Calculated properties

hydrogenated amorphous silicon carbonitride (SiCN:H) with 39% H (modelled as Si36N22C28H54), reaction Si-C + CH3OH → Si-OCH3 + H-C of one molecule with one Si-C bond, at one 1.96 Å bond picked for a low transition state, with the attacked Si bonded to 1 N and 3 C, and the leaving C to 1 H and 3 Si at angles of 102°, 111° and 121° to the bond by r2SCAN+rVV10 (remark: barely checked against measurements; the glass is a bond-switching model; probably about 0.2 eV too low, to judge by coupled cluster on molecules) -> energy of the transition state with respect to the separated reactants (free molecule and glass) 0.66 eV, activation energy relative to the molecule's lowest-energy state next to the bond 0.95 eV
clean ruthenium (0001) surface, reaction HfI4 → HfI3* + I* at a full inhibitor layer of aniline (bound by aniline → C6H6N* + ½ H2; 1.9 per nm²), 1.57 nm² cell by optB88-vdW//r2SCAN+rVV10 (remark: not checked against measurements; an unconfirmed saddle; the inhibitors move aside, over an unknown barrier) -> apparent activation energy relative to the separated reactants -3.63 eV, shift of the transition-state energy by the inhibitor, inhibited less uninhibited surface, each at its best site 1.00 eV
a-SiO2 (4.1 OH/nm²), reaction [C2H3O2]* + Mo(CO)6 → [C2H3O2]Mo(CO)5* + CO at a full inhibitor layer of acetic acid (bound by AcOH + OH* → C2H3O2* + H2O; 3.4 per nm²), less one molecule per cell,, 1.45 nm² cell by rev-vdW-DF2//r2SCAN+rVV10 (remark: not checked against measurements; one patch of a glass that a learned potential made; the slab has a lower form) -> apparent activation energy relative to the separated reactants 0.91 eV, activation energy from the adsorbed state 1.42 eV, reaction energy from the separated reactants to the adsorbed products 0.36 eV, reaction energy from the separated reactants to the separated products 0.53 eV
clean copper (111) surface, reaction [C11H19O2]* + HfCp(NMe2)3 → NMe2* + [C11H19O2]Hf(C5H5)(NMe2)2* (HfCp(NMe2)3 = (cyclopentadienyl)tris(dimethylamido)hafnium) at a full inhibitor layer of 2,2,6,6-tetramethyl-3,5-heptanedione (enol) (bound by Hthd → C11H19O2* + ½ H2; 1.3 per nm²), 1.48 nm² cell by optB88-vdW//r2SCAN+rVV10 (remark: not checked against measurements; from a constrained structure, not a true saddle; the top may be a constrained point on the way into the layer) -> apparent activation energy relative to the separated reactants 0.43 eV, activation energy from the adsorbed state 1.67 eV
OH-covered Cu2O(100) (5.6 bridging OH per nm²), a model for native Cu oxide, reaction [C5H7O2]* + MoCl5 → Cl* + [C5H7O2]MoCl4* at a full inhibitor layer of acetylacetone (enol) (bound by Hacac + OH* → C5H7O2* + H2O; 2.8 per nm²), less one molecule per cell,, 1.43 nm² cell by HSE06-D3(BJ)//r2SCAN+rVV10 (remark: not checked against measurements; its electronic state is in doubt) -> apparent activation energy relative to the separated reactants -0.87 eV, activation energy from the adsorbed state 1.56 eV
a-Si3N4 with an areal density of 4.3 per nm² for NH2 and 4.3 per nm² for NH, reaction [C2H3O2]* + Hf(NO3)4 → NO3* + [C2H3O2]Hf(NO3)3 at a full inhibitor layer of acetic acid (bound by AcOH + NH2* → C2H3O2* + NH3; 4.3 per nm²), 1.16 nm² cell by ωB97M-V//r2SCAN+rVV10 (remark: not checked against measurements; from a constrained structure, not a true saddle; its edge-sharing tetrahedra may be unusually reactive; one patch of a glass that a learned potential made; the slab has a lower form) -> apparent activation energy relative to the separated reactants 1.21 eV, activation energy from the adsorbed state 2.59 eV
clean tungsten (110) surface, reaction WCl5 → WCl4* + Cl* at a full inhibitor layer of (dimethylamino)trimethylsilane (bound by SiMe3(NMe2) → SiC5H14N* + ½ H2; 2.0 per nm²), less one molecule per cell,, 1.48 nm² cell by rev-vdW-DF2//r2SCAN+rVV10 (remark: not checked against measurements; from a constrained structure, not a true saddle) -> apparent activation energy relative to the separated reactants -6.05 eV, activation energy from the adsorbed state 0.19 eV
a-HfO2 (6.7 OH/nm²), reaction O-H* + Hf(MeCp)2Me(OMe) → O-Hf(MeCp)2Me* + MeOH (Hf(MeCp)2Me(OMe) = methoxo(methyl)bis(methylcyclopentadienyl)hafnium) at a full inhibitor layer of aniline (bound by aniline + OH* → C6H6N* + H2O; 4.2 per nm²), less one molecule per cell,, 1.19 nm² cell by r2SCAN+rVV10 (remark: not checked against measurements; a surface atom is drawn up, over an unknown barrier; an unconfirmed saddle; one patch of a glass that a learned potential made) -> apparent activation energy relative to the separated reactants 1.27 eV, activation energy from the adsorbed state 2.18 eV, shift of the transition-state energy by the inhibitor, inhibited less uninhibited surface, each at its best site 1.98 eV
clean molybdenum (110) surface, reaction WF6 → WF5* + F*, 1.12 nm² cell by optB88-vdW//r2SCAN+rVV10 (remark: r2SCAN+rVV10 missed its lab check on barriers; a higher saddle may lie on the way; a lower path may exist) -> apparent activation energy relative to the separated reactants -1.77 eV
amorphous Al2O3 with 7.2 OH per nm², reaction O-H* + MoO2Cl2 → O-MoO2Cl* + HCl at a full inhibitor layer of pivalic acid (bound by tBuCOOH + OH* → C5H9O2* + H2O; 3.6 per nm²), less one molecule per cell,, 1.11 nm² cell by r2SCAN+rVV10 (remark: not checked against measurements; from a constrained structure, not a true saddle; one patch of a glass that a learned potential made; the slab has a lower form; the true top may be higher) -> apparent activation energy relative to the separated reactants -0.15 eV, activation energy from the adsorbed state 0.99 eV
4H-polytype SiC(000-1) covered by H, reaction SiH2(g) + H* → SiH3* (insertion in a surface bond) at a surface C atom, 0.98 nm² cell by r2SCAN+rVV10 (remark: not checked against measurements; a structure isn't fully relaxed) -> TS energy vs. separated reactants -0.06 eV
bare Pt(111), reaction [C6H6N]H* + Hf(NMe2)4 → [C6H6N]Hf(NMe2)3* + HNMe2 (Hf(NMe2)4 = tetrakis(dimethylamido)hafnium) at a full inhibitor layer of aniline (bound by aniline → aniline*; 1.8 per nm²), 1.67 nm² cell by rev-vdW-DF2//r2SCAN+rVV10 (remark: not checked against measurements) -> apparent activation energy relative to the separated reactants -0.34 eV, activation energy from the adsorbed state 0.66 eV, reaction energy from the separated reactants to the adsorbed products -1.22 eV, reaction energy from the separated reactants to the separated products -0.30 eV
clean TiN (100) facet, reaction MoF6 → MoF5* + F* at a full inhibitor layer of bis(dimethylamino)dimethylsilane (bound by SiMe2(NMe2)2 → SiC4H12N* + C2H6N*; 1.1 per nm²), less one molecule per cell,, 1.78 nm² cell by optB88-vdW//r2SCAN+rVV10 (remark: not checked against measurements; a higher saddle may lie on the way) -> apparent activation energy relative to the separated reactants -4.33 eV, activation energy from the adsorbed state 0.56 eV, shift of the transition-state energy by the inhibitor, inhibited less uninhibited surface, each at its best site -0.37 eV
low-k organosilicate glass (SiCOH) with a 1:3 CH3:Si ratio (Si30C10O55H30 supercell), reaction Si-CH3 + H2O → Si-OH + CH4 of one molecule with one Si-CH3 bond, at one 1.83 Å bond picked as typical, with the attacked Si bonded to O at 1.61, O at 1.63, O at 1.65 and C at 1.83 Å, and the leaving C to 3 H and 1 Si at angles of 110°, 111° and 112° to the bond by PBE0-D3(BJ) on r2SCAN+rVV10 geometries (remark: barely checked against measurements; the glass is a bond-switching model; probably about 0.2 eV too low, to judge by coupled cluster on molecules) -> energy of the transition state with respect to the separated reactants (free molecule and glass) 1.87 eV, activation energy relative to the molecule's lowest-energy state next to the bond 2.29 eV
amorphous ZrO2, reaction Zr-O + NH3 → Zr-NH2 + H-O of one molecule with one Zr-O bond, mean over 2 typical bonds by r2SCAN+rVV10 (remark: barely checked against measurements; a learned potential made the glass; probably about 0.2 eV too low, to judge by coupled cluster on molecules; the search is unsure in glasses with a metal; the molecule may have easier ways to react; at some sites the attacked bond doesn't fully break; at some sites it includes a lasting rearrangement of the glass) -> energy of the transition state with respect to the separated reactants (free molecule and glass) 2.66 eV
(OH + H)/Si(100)-(2×1) (1 OH and 1 H per dimer, all OH on the same side of the row), reaction O-[C3H9Si]* + MoO2Cl2 → O-MoOCl2(O[C3H9Si])* at a full inhibitor layer of (dimethylamino)trimethylsilane (bound by SiMe3(NMe2) + H* → SiC3H9* + C2H7N; 3.4 per nm²), less one molecule per cell,, 1.18 nm² cell by optB88-vdW//r2SCAN+rVV10 (remark: not checked against measurements) -> apparent activation energy relative to the separated reactants 0.61 eV, activation energy from the adsorbed state 1.50 eV, reaction energy from the separated reactants to the adsorbed products -0.75 eV